Simulation summary

| Crystal | Symmetry | Case | Functional | Remark | Result |
|---|---|---|---|---|---|
| La₂VPt₃Si₄ | P-4m2, No. 115 | - | DFT-PBEsol | - | electronic DOS in a window of about ±0.4 eV centered on the Fermi energy 0.573 states/eV per atom; electron spin polarization in an energy window around EF 15.73 %; largest atomic spin magnetic moment 1.050 μB |
| WSi₄C₅ | R3m, No. 160 | vanadium substituting for W, 1 in 4 | DFT (r2SCAN) | - | a-axis lattice constant 3.094 Å; lattice constant c 39.13 Å; mean dopant–neighbour distance over the 4 closest atoms 1.963 Å; volume change per atom -0.507 % |
| Ga₃AlN₃As | Pm, No. 6 | - | DFT (r2SCAN) | - | electronic DOS in a window of about ±0.4 eV centered on the Fermi energy 0.040 states/eV per atom |
| Fe4Pt5Ni | P4/mmm | - | PET-OMat-S (machine-learned potential) | - | lowest optical phonon frequency at Γ (imaginary shown as negative) 50.66 cm-1 |
| SrPdZnGa | R3m, No. 160 | neutral Pd antisite on the Ga site, 32-atom cell | vdW-DF2 | - | electronic DOS in a window of about ±0.4 eV centered on the Fermi energy 0.480 states/eV per atom |
| Al5B2N7 | R3m | Si substituting for B (site 2 of 2), 12.5% Si | DFT (r2SCAN) | - | a-axis lattice constant 2.975 Å; lattice constant c 50.81 Å; average distance from the impurity site to its closest neighbour 1.756 Å; volume change per atom 1.279 % |
| Ag₂HgGeS₄ | I-42m, No. 121 | O substituting for S, 1 in 16 | DFT (r2SCAN) | - | energy of substitution -0.75 eV |
| Pb2SnSTe2 | P3m1 | - | HISS | - | calculated bandgap energy 0.83 eV |
| In2HfSe3 | P21/m | sheet, 1 layer | rVV10 | - | harmonic mean of the directional hole effective masses 0.449 m_0 |
| ZnGa₂S₂Se₂ | P1, No. 1 | - | hybrid DFT (HSE06) | - | harmonic mean of the directional hole effective masses 0.443 m_0 |
| Fe₄CoPt₃ | C2/m, No. 12 | Ag substituting for Pt (next to 4 Co and 8 Fe), 1 in 12 | hybrid DFT (HSE06) | doubtful: the cells may differ in a second way, such as a distortion that only some of them made, so their differences needn't come from the stated change | electronic DOS in a window of about ±0.4 eV centered on the Fermi energy 0.228 states/eV per atom; electron spin polarization in an energy window around EF -12.76 %; net spin magnetization integrated over the cell 65.35 μB; largest atomic spin magnetic moment 3.576 μB |
| wolframite-type indium niobate | - | Al substituting for In, 1 in 4 | DFT (r2SCAN) | - | a-axis lattice constant 4.754 Å; length of lattice vector b 5.731 Å; lattice constant c 5.094 Å; mean dopant–neighbour distance over the 6 closest atoms 1.979 Å; volume change per atom -4.371 % |
| MgSc₇Rh₂Ag₆ | I4mm, No. 107 | - | DFT (LDA) | - | atomic volume 17.6 Å^3/atom |
| Zn2Ti3O8 | C2/m | Cd substituting for Zn, 1 in 4 | hybrid DFT (HSE06) | - | energy of substitution 0.84 eV |
| SrAl4O7 | C2/c | Sb substituting for Al (site 2 of 2), 1 in 16 | MACE-MPA-0 (machine-learned potential) | - | energy of substitution 5.40 eV |
| Ba₄SiGe (11-20) | R-3m, No. 166 | 8.3 Å film | DFT-PBEsol | - | surface formation energy 0.51 J m⁻² |
| MnB₂TiO₆ | R-3, No. 148 | - | DFT (LDA) | doubtful: it includes the strain energy of another functional's geometry | formation energy per atom -2.66 eV/atom |
| Nb₂IrS₆ | C2/m, No. 12 | 2D sheet, 2 layers | rev-vdW-DF2 | doubtful | work function 5.14 eV |
| CoPtSe₄ | P2/m, No. 10 | 2D sheet, 2 layers | optPBE-vdW | - | energy of cleavage 0.63 J m⁻² |
| zirconium vanadate (ZrV₂O₇) | Pa-3, No. 205 | Br substituting for O (next to 1 V), 1 in 28 | DFT-PBEsol | - | energy of substitution 2.76 eV |
| In₂Al₂P₃As | Fmm2, No. 42 | Zn substituting for Al, 1 in 8 | hybrid DFT (HSE06) | - | calculated largest Eg near the Fermi energy 1.953 eV; calculated occupied-unoccupied gap 0.000 eV |
| NaAuC₂ (110) | P4/mmm, No. 123 | 10.5 Å film | hybrid DFT (HSE06) | - | calculated direct band gap 2.507 eV |
| MgZn₂S₂Se | Imm2, No. 44 | Sb substituting for Mg, 1 in 9 | DFT (r2SCAN) | - | a-axis lattice constant 3.909 Å; length of lattice vector b 3.970 Å; lattice constant c 16.93 Å; mean dopant–neighbour distance over the 4 closest atoms 2.766 Å; volume change per atom 1.228 % |
| Rb2K2Cd2SnSi | Amm2 | - | r2SCAN0 | doubtful: it includes the strain energy of another functional's geometry | ΔH_mix relative to RbKCdSn (Amm2) and RbKCdSi (Amm2) 0.602 meV per atom |
| BaGa₃ | - | (10-11)-oriented film, about 7 Å thick, with Sn for the outermost Ga | DFT (r2SCAN) | - | work function 3.54 eV |
| Sc4Pt2AuAg | R-3m | (11-20) surface, 11.7 Å film | DFT-PBEsol | - | calculated bandgap energy 0.00 eV |
| Bi₃AsS₃ | P2₁/m, No. 11 | - | PET-MAD-S 1.6 (machine-learned potential) | - | atomic volume 27.8 Å^3/atom |
| ZrTi₂Mo | P4/mmm, No. 123 | W substituting for Ti, 1 in 16 | mBEEF | doubtful: it includes the strain energy of another functional's geometry | energy of substitution 0.01 eV |
| Mn₆Al₁₁Tl | C2/m, No. 12 | close pair | PBEsol+DMFT | not the ground state | maximum long-time d-shell magnetic moment in the paramagnetic phase 2.293 μB; instantaneous d-shell moment (maximum over sites) 2.796 μB |
| B4PAsSb2 | R3m | neutral B vacancy (next to 3 P and 1 Sb), 32-atom cell | DFT (r2SCAN) | - | mean outward displacement of first-shell atoms from the defect site 0.057 Å; maximum host-atom displacement 0.200 Å |
| D022 TaAl3 | I4/mmm | Ag substituting for Ta, 1 in 9 | hybrid DFT (HSE06) | - | electronic DOS in a window of about ±0.4 eV centered on the Fermi energy 0.163 states/eV per atom |
| Sc₂Rh₄ZnGa | P4/mmm, No. 123 | neutral Zn antisite on the Rh site, 32-atom cell | r2SCAN+SOC | - | electronic DOS in a window of about ±0.4 eV centered on the Fermi energy 0.266 states/eV per atom |